Computed values

compound, space group, case, method, result
2H delafossite copper aluminum oxide, -, "uniaxially strained by -4.5% along [0001], zero transverse strain", rigid-ion Morse (force field), "energy relative to the unstrained cell 56.50 meV/atom; uniaxial stress, positive in tension -43.90 GPa"
Co3Ni4Cu, P4mm, "uniaxially strained by +2% along [100], zero transverse strain", EAM (force field), "energy relative to the unstrained cell 3.804 meV/atom; uniaxial stress, positive in tension 5.235 GPa"
Ti3Nb3Al2C4, P-3m1, "+3% biaxial strain in the (0001) plane, other dimensions held", MACE-MPA-0 (machine-learned potential), "energy relative to the unstrained cell 33.36 meV/atom; mean in-plane stress, positive in tension 12.62 GPa"
TiTa2Nb3N6, P3m1, (0001) in-plane biaxial strain of -0.8%, PET-MAD-S 1.6 (machine-learned potential), "energy relative to the unstrained cell 2.759 meV/atom; mean in-plane stress, positive in tension -5.290 GPa"